Y$_{5}$GaAl$_{2}$ in I4/mcm
functional: r²SCAN
bulk modulus K: 56 GPa

YBiSn2O7 in Imma
functional: r²SCAN
bulk modulus K: 181 GPa